Task: estimate the transition-state theory on ωB97M(2)//PBE0-D3(BJ) result for the gas-phase reaction MoF5 + SiH4 → MoHF4 + SiH3F (remark: not checked against measurements).
Answer: log10 of the rate per molecule in s⁻¹ under 100 Pa of the co-reactant (200 °C) -3.2, log10 of the rate per molecule in s⁻¹ under 100 Pa of the co-reactant (300 °C) -2.2 and log10 of the rate per molecule in s⁻¹ under 100 Pa of the co-reactant (400 °C) -1.5

Task: estimate the r2SCAN ΔSCF on r2SCAN+rVV10 geometries result for a Sn atom (bonded to O of the surface) of reacted SnCl4 (split into Cl3Sn (on O and Ru) and Cl (on Ru)) on Ru(0001)-p(2×2)-O (θ = 1/4, hcp sites) (areal coverage of 0.99 per square nanometer) (remark: not checked against measurements; other products may be lower).
Answer: core-level Sn 3d5/2 binding-energy shift (relative to Sn bonded to 4 Cl in gaseous SnCl4, after adding the adsorbate-free surface's work function) -3.14 eV, initial-state part of the Sn 3d5/2 shift (relative to Sn bonded to 4 Cl in gaseous SnCl4, after adding the adsorbate-free surface's work function) -0.72 eV and final-state (screening) part of the Sn 3d5/2 shift (relative to Sn bonded to 4 Cl in gaseous SnCl4, after adding the adsorbate-free surface's work function) -2.42 eV